At the r²SCAN+U+rVV10 level, Rb$_{2}$NiBr$_{6}$ (Fm-3m) shows a wavelength of the reflectance dip of 750 nm and a reflectivity at the dip of 2 %.